Computed values

crystal, space group, method, result, expt.
La₃Ni₉Si₂, "Immm, #71", r2SCAN meta-GGA, σ_abs/V for a small spherical nanoparticle in water at λ = 400–700 nm 17 μm²/μm³; σ_abs/V for a small spherical nanoparticle in water at λ = 700–1350 nm 4.3 μm²/μm³, -
Cs₃Sb, "P6₃/mmc, #194", r2SCAN+rVV10, E above hull 29 meV atom⁻¹; cohesive energy per atom 1.83 eV/atom; crystallographic density D_x 4.01 g/cm3; E_form (SOC) -0.553 eV/atom, Cs3Sb (cubic): density 4.4 g/cm³